First-principles data

Formula, Case, Method, Remark, ΔE_ads for the molecularly adsorbed state (negative = stable) [eV]
surface-chlorinated (1̄11)-oriented monoclinic HfO₂ carrying 2.3 terminally bound and 6.9 bridge-bonded Cl per nm², "methoxo(methyl)bis(methylcyclopentadienyl)hafnium adsorbed, 1.31 nm² periodic slab model", rev-vdW-DF2//r2SCAN+rVV10, not checked against measurements; includes the strain of a crowded layer, -0.67
pristine TiN(100), "bis(ethylcyclopentadienyl)ruthenium adsorbed on a full inhibitor layer of phenylphosphonic acid (bound by PhPO3H2 → PC6H6O3* + ½ H2; 4.5 per nm²), less one molecule per cell,, 1.78 nm² periodic slab model", r2SCAN+rVV10, not checked against measurements, -0.71
bare W(110) surface, "Hf(NO3)4 adsorbed on a full inhibitor layer of butanethiol (bound by BuSH → C4H9S* + ½ H2; 6.1 per nm²), 1.48 nm² periodic slab model", r2SCAN+rVV10, "not checked against measurements; the adsorbed precursor is ionized, so this holds only at about one per cell", -0.85
"methylated amorphous SiO2 (a model of SiOCH), with 2.8 Si-CH3 and 1.4 OH per nm²", "bis(hexafluoroacetylacetonato)copper adsorbed on a full inhibitor layer of (dimethylamino)trimethylsilane (bound by SiMe3(NMe2) + H* → SiC3H9* + C2H7N; 0.7 per nm²), 1.45 nm² cell", rev-vdW-DF2//r2SCAN+rVV10, not checked against measurements; crowded by its periodic images; one patch of a glass that a learned potential made; the slab may have a lower form, -0.77
bare Ru(0001) surface, "(cyclopentadienyl)tris(dimethylamido)hafnium adsorbed on a full inhibitor layer of (dimethylamino)dimethyl(octyl)silane (bound by SiMe2(nOct)(NMe2) → SiC12H28N* + ½ H2; 1.9 per nm²), less one molecule per cell,, 1.57 nm² periodic slab model", optB88-vdW//r2SCAN+rVV10, "not checked against measurements; a better pose may have been missed; the inhibitors move aside, over an unknown barrier; the reference layer relaxed to a lower form", -1.37
bare Cu(111) surface, "(2,4-dimethylpentadienyl)(ethylcyclopentadienyl)ruthenium adsorbed on a full inhibitor layer of butanethiol (bound by BuSH → C4H9S* + ½ H2; 6.1 per nm²), 1.48 nm² periodic slab model", optB88-vdW//r2SCAN+rVV10, not checked against measurements, -0.60